At the r2SCAN+rVV10 level, the band of the rock of GeH3 bonded to Si (mixed with the rock of GeH3 bonded to Ge; motion of the slab's own bonds; 2 modes per cell) at the reacting site after the step Ge2H6(g) → GeH3* + GeH3* (at the two atoms of one dimer (bare Si and bare Ge)) on Si(001)-(2×1):H surface (termination intact outside the sites involved) (simulation cell of 2.4 nm²) (remark: the product may have lower forms) shows a relative contribution of the named vibration to the band of 62 %.
According to r2SCAN+rVV10, the band of the torsion of OH bonded to Mo (mixed with the bend of OH bonded to Mo; the higher in wavenumber of 2 such; one mode per cell) at the reacting site after the step O-MoCl3(OH)* + H2O → O-MoCl2(OH)2* + HCl (earlier: MoCl5 binds at O-H and loses Cl as HCl, then H2O replaces the grafted group's Cl with OH, releasing HCl) on α-cristobalite SiO2(101) with 4.9 single silanols per nm² (1.6 nm² cell) (remark: the product may have lower forms; less sure, as it couples to atoms that were held) has a relative contribution of the named vibration to the band of 62 %.